{"formula": "InSbSe4", "sg": "P2/m", "case": "S on the Se site (next to 2 In, 1 Sb and 1 Se), 1 out of 16", "xc": "PET-OMAD-S (machine-learned potential)", "remark": "doubtful: it includes the strain energy of another functional's geometry", "energy of substitution [eV]": -0.03}
{"formula": "Ge2Te3", "sg": "P-31m", "xc": "DFT (LDA)", "density of states N(E) averaged over approximately EF ± 0.2 eV [states/eV per atom]": 0.416}
{"formula": "Nb3Te2", "sg": "I4/mmm", "case": "I on the Te site, 1 out of 10", "xc": "BEEF-vdW", "energy of substitution [eV]": 0.73}
{"formula": "SnZn2Sb2", "sg": "I4cm", "case": "(100)-oriented surface, 4.2 Å thick film", "xc": "DFT (r2SCAN)", "surface energy σ [J/m2]": 0.38}
{"formula": "SrCa2Mg9", "sg": "R-3m", "case": "neutral Mg vacancy (site 3 of 3), 48-atom cell", "xc": "r2SCAN+D3(BJ)-ATM", "density of states N(E) averaged over approximately EF ± 0.4 eV [states/eV per atom]": 0.575}
{"formula": "Cr16Si2Al9", "sg": "Imm2", "case": "middle pair", "xc": "DFT (r2SCAN)", "d_min(Si–Si) [Å]": 3.158}
{"formula": "scheelite-type ScVO4", "case": "(001)-oriented surface, 13.2 Å thick film", "xc": "r2SCAN+D3(BJ)-ATM", "surface energy σ [J/m2]": 0.86}
{"formula": "HgMgSe2", "sg": "I-42d", "xc": "hybrid DFT (HSE06)", "E_f [eV atom⁻¹]": -0.86}